DFT results

Ru_{Si} in Ni3Si (Pm-3m) was studied in RPBE on r²SCAN geometries (remark: not checked against measurements), where its heat of solution of ruthenium (references: bulk Ru and bulk Si) equals 2.99 eV.
One He atom in amorphous-phase La2O3 (min.-energy site, 1 cell, d(center–nearest atom) = 2.63 Å in pristine glass, min. contact d(He···O) = 2.67 Å) was studied in r²SCAN on r²SCAN+rVV10 geometries (remark: not checked against measurements; a learned potential made the glass; a structure isn't fully relaxed), where its E_sol (vs. free gas, < 0 if bound) equals 0.14 eV.
Within r2SCAN, Ru_{N} in TaN (P-62m) (remark: not checked against measurements; may not be converged with the cell's size) is found to have a dissolution energy of Ru with bulk Ru and N2 as reference states of 7.93 eV.
Within RPBE on r²SCAN geometries, La_{Al} in Ni2Al3 (P-3m1) (most favorable crystallographically distinct site) (remark: not checked against measurements) is found to have a heat of solution of lanthanum (references: bulk La and bulk Al) of 2.36 eV.